Calculated properties

Q: What does SCAN give for CaTlInPbI6 [R3]?
A: The calculated band-gap energy is 2.86 eV.

Task: estimate the BLYP result for BaRh2S6 [P-31m].
Answer: calculated band-gap energy 0.00 eV

Q: What does PBE0 give for Mg2Al2Se5 [P-3m1] (+3% [1-100]/[0001] shear strain)?
A: The calculated band-gap energy is 2.87 eV.

Task: estimate the PBEsol+DMFT result for Ta4V2FeRu [P4/mmm].
Answer: calculated band-gap energy 0.00 eV

Task: estimate the DD-RSH-CAM result for C9H7P3 [P-1] (under biaxial strain of +1% in the (001) plane).
Answer: calculated band-gap energy 2.76 eV

Q: What does SCAN+rVV10 give for CaRhAs [P2_13] (at p = 6 GPa)?
A: The calculated band-gap energy is 0.00 eV.

Q: What does WC give for SmFe2C2 [I4/mmm]?
A: The calculated band-gap energy is 0.00 eV.

Q: What does r²SCAN give for NaZn4As3 [R-3m]?
A: The calculated band-gap energy is 0.40 eV.

Task: estimate the rev-vdW-DF2 result for SrPbSCl2 [P2/m] (in the SrCaSCl2 lattice).
Answer: calculated band-gap energy 2.46 eV

Q: What does PBEsol+DMFT give for NiTiO3 [R32] (under biaxial strain of -1.5% in the (0001) plane) (remark: not the ground state)?
A: The calculated band-gap energy is 2.92 eV.

Task: estimate the r²SCAN result for Au4Ge [I4/m] (in the Au4Sn lattice).
Answer: calculated band-gap energy 0.00 eV

Task: estimate the HSE06 result for MoWCoNi2Si4 [C2] (C2 order with 0% unlike pairs).
Answer: calculated band-gap energy 0.00 eV

Task: estimate the HSE12s+SOC result for TaIr3Al2 [P4/mmm] (at p = 5 GPa).
Answer: calculated band-gap energy 0.00 eV

Task: estimate the mBJ result for Sc3InN4 [C2/c].
Answer: calculated band-gap energy 1.99 eV

Task: estimate the GGA-PBEsol result for SnSiN2 [Ima2] (at p = 20 GPa).
Answer: calculated band-gap energy 0.00 eV

Task: estimate the WC result for Co3GeSi [Cmcm] (under biaxial strain of -2.4% in the (001) plane).
Answer: calculated band-gap energy 0.00 eV